DFT results

rhombohedral Sr₂Cd₂P₂Te (R3̄m); r2SCAN+rVV10; net magnetization 0.00 μB per atom
hexagonal LaAuSb (P6₃mc); DFT-r2SCAN; net magnetization 0.00 μB per atom